formula	system	theory	remark	work function with the adsorbate [eV]
adsorbate-free Rh(111)	intact adsorbed WCl6, areal coverage of 1.01 per square nanometer	r²SCAN on r²SCAN+rVV10 geometries	at best metastable, as a reacted form is lower	5.78